First-principles data

Compound & Symmetry & System & Theory & Remark & Result & experiment \\
\hline
Lu5BiPtSn5O21 & P-3m1 & - & r²SCAN & - & density ρ 8.91 g/cc; atomization energy per atom 5.70 eV/atom & - \\
Pb$_{2}$Rh$_{2}$O$_{7}$ pyrochlore & - & - & Meep, on r²SCAN with the gap of HSE06 & - & wire-grid PER at 248 nm 19.5 dB; wire-grid transmission for the passed polarisation at 248 nm 47 % & - \\
YBiTe$_{3}$ & R$\bar{3}$m & - & r²SCAN+rVV10 & - & total magnetic moment per atom 0.00 μB per atom & - \\
OsO3 & Pm-3m & - & r²SCAN & - & K$_{0}$ 257 GPa & - \\
Ni$_{2}$SnAs & P$\bar{6}$m2 & - & r²SCAN & - & ΔH$_{f}$ -0.24 eV/atom & - \\
MgGa2N2 & R-3m & - & r²SCAN & - & density ρ 5.48 g/cc; energy relative to competing phases -1 meV per atom; atomization energy per atom 4.05 eV/atom & - \\
Fe$_{6}$GaSi & R$\bar{3}$m & - & phonons alone in PBEsol, with the spins held in order, at 300 K & - & electron-phonon resistivity ρ$_{e}$-ph at T = 300 K 18.97 uOhm cm; mean free path of conduction electrons at 300 K limited by lattice vibrations alone 9.5 nm & - \\
AlWO$_{4}$ & Immm & - & r²SCAN & - & ΔH$_{f}$ -2.70 eV/atom & - \\
Li$_{2}$CuGe & F$\bar{4}$3m & - & G0W0 from r²SCAN & - & τ$_{e}$ at 2 eV (G₀W₀) 4.7 fs; G0W0 electron inelastic mean free path at 2 eV 3.3 nm; G0W0 electron inelastic mean free path at 5 eV 2.9 nm; G0W0 hole lifetime at 2 eV 5.3 fs; G0W0 hole inelastic mean free path at 2 eV 2.7 nm & - \\
Au3In2Ga & Cmcm & - & the bands' velocities (r²SCAN, with PBEsol's spin-orbit correction) & - & plasma frequency ω$_{p}$ (r²SCAN, with any spin-orbit correction) 6.65 eV & - \\
RhVO4 & P21212 & - & r²SCAN+U & - & density ρ 6.06 g/cc; energy relative to competing phases 54 meV per atom & - \\
ordered Bi$_{2}$Te$_{2.5}$S$_{0.5}$(10$\bar{1}$7) surface & R$\bar{3}$m & - & r²SCAN+rVV10 & - & γ$_{surf}$ 0.47 J m⁻² & - \\
pyrochlore neodymium zirconate & - & temperature: 300 & r²SCAN & - & lattice thermal conductivity along the most conductive direction at 300 K (BTE, r2SCAN) 1.76 W/(m·K); κ$_{L}$ (avg., isotopically pure, 300 K, r2SCAN-BTE) 1.76 W/(m·K); τ$_{4ph}$⁻¹/τ$_{tot}$⁻¹ for heat-carrying modes (r2SCAN-BTE, T = 300 K) 15.0 %; κ-weighted median phonon MFP (r2SCAN, BTE, 300 K) 26.2 nm; κ$_{L}$ along a at 300 K (BTE, r2SCAN) 1.76 W/(m·K); component of the lattice thermal conductivity tensor along b at 300 K (DFT-r2SCAN, BTE) 1.76 W/(m·K) & thermal conductivity 1.6 W/(m K) \\
Li2MgCdP2 & P-4m2 & - & r²SCAN & - & ΔH$_{f}$ -0.74 eV/atom & - \\
NiMnAl$_{2}$O$_{6}$(01$\bar{1}$2) surface & R3 & - & r²SCAN+U & may be polar & γ$_{surf}$ 1.66 J m⁻² & - \\
LiMgZnNb$_{3}$N$_{6}$ & C2 & - & r²SCAN & - & width of the transparency window above the lowest plasmon 0.42 eV; energy width of the hyperbolic regime 0.43 eV; C* value in CIELAB colour space 6; L* 64; a* (CIE 1976 L*a*b*) -2; b* -6 & - \\